Task: estimate the DFT-r2SCAN result for Cr2NiO6Sc (R3, no. 146).
Answer: cell volume per atom 10.0 Å³/atom